DFT results

1. PaSbS₄ (No. 12): r2SCAN+rVV10 electron occupation of the 3p subshell per sulfur atom 4.4, sulfur 3p band centre (filled states only, valence band top at zero) -2.40 eV
2. AgInHfTe₃ (No. 11): r2SCAN+rVV10 average volume per atom 29.0 Å^3/atom
3. TaIr4Al3 (P4/mmm): r²SCAN average Bader charge of Ta 1.38 e, average Bader charge of Ir -2.06 e, average Bader charge of Al 2.29 e
4. Zr₂Pd₉Cu (No. 123): r²SCAN worst-axis ρ0λ 40.7 ×10⁻¹⁶ Ω m²
5. CdMoO2(PO4) (P21/c): r2SCAN+U hydrostatic pressure coefficient of the energy gap 6.3 meV/GPa, calculated band-gap deformation potential dE_g/d ln V -0.72 eV, calculated volume deformation potential of the minimum direct band gap -0.99 eV, volume dependence of the magnetic moment, ∂ln m/∂ln V 0.29, B 114 GPa
6. Y₆SiAs₂Se₃ (No. 12): r²SCAN electric field gradient Vzz at Si 0.22 ×10²¹ V/m², Si-site field-gradient asymmetry parameter 0.16, electric field gradient Vzz at As 1.26 ×10²¹ V/m², As-site field-gradient asymmetry parameter 0.24, absolute value of the nuclear quadrupole coupling constant of arsenic 9.50 MHz, maximum arsenic nuclear quadrupole resonance (NQR) frequency 4.80 MHz
7. KCaAlF₆ (No. 74): r²SCAN calculated E_gap 7.82 eV
8. NbFePt₄ (No. 12): r²SCAN C46 -33.9 GPa
9. Ac₂ZnFeO₆ (No. 12): HSE06 largest magnitude of the magnetisation integrated over one Fe-centred atomic sphere 3.62 Bohr magnetons
10. AgSnTe₃ (No. 12): r2SCAN+rVV10 electric field gradient Vzz at Ag 2.30 ×10²¹ V/m², Ag-site field-gradient asymmetry parameter 0.94, electric field gradient Vzz at Sn -11.9 ×10²¹ V/m², Sn-site field-gradient asymmetry parameter 0.15
11. YNi₅Sb₃ (No. 63): r²SCAN energy width ΔE of the hyperbolic window 0.00 eV, ⟨ε2^inter⟩ (800–2500 nm) 35
12. CaTi₂Ir₂ (No. 139): r²SCAN electric field gradient Vzz at Ca 1.63 ×10²¹ V/m², Ca-site field-gradient asymmetry parameter 0.00, absolute value of the nuclear quadrupole coupling constant of calcium 1.60 MHz, maximum calcium nuclear quadrupole resonance (NQR) frequency 0.344 MHz, electric field gradient Vzz at Ti 3.50 ×10²¹ V/m², Ti-site field-gradient asymmetry parameter 0.00